Computed values

- RbLiSiF6 (space group P-31c): HSE06 calculated band gap 9.33 eV